DFT results

At the PBEsol level, Hf₂SnGeO₈ [Immm] (ε_biax = +0.5% in the (100) plane) shows an energy relative to the unstrained structure of 0.660 meV atom⁻¹ and a mean in-plane stress (negative in compression) of 1.767 GPa.
According to PBE+D3(BJ), Ga₈Se₇S [P3m1] has a conduction-band effective mass of 0.13 m₀.
At the LDA level, CsKO [F4̄3m] (ε_biax = -0.8% in the (111) plane) shows a minimum optical phonon frequency ω_min at the Γ point (imaginary modes negative) of 130.4 1/cm and an orientationally averaged electronic relative permittivity εr,∞ of 4.066.
At the PBEsol level, FeNiCdPb [P4mm] shows a formation energy from the elements of 0.38 eV atom⁻¹.